First-principles data

* HfCl4 on Cl-terminated Si0.5Ge0.5(100)-(2×1), with one Cl per dimer atom, molecularly adsorbed at 0.82 per nm²: RPA@PBEsol//r2SCAN+rVV10 (remark: not checked against measurements; one random arrangement of the alloy) ΔE_ads (negative means binding) -0.30 eV